c-elemental silicon, substitutional germanium complexed with interstitial iron, charge +1, spin 3/2, about Cs symmetry, nucleus: Si with 3 Si at 2.35 Å and 1 Ge at 2.39 Å, 4.62 Å from the atom with the most spin; DD-PBE0 on HSE06 geometries (remark: the isotropic part lacks core polarization); ²⁹Si isotropic hf coupling (Axx + Ayy + Azz)/3: -3.09 MHz; b(²⁹Si) (A∥ = a + 2b): -0.49 MHz